r2SCAN with the gap of HSE06, with independent particles predicts that BiGaTeO6 [P312] (gap: HSE06, wavelength: 589, pitch: 265, height: 471) has a film's refractive index n at 589 nm of 2.15 and a film's extinction coefficient k at 589 nm of 0.00.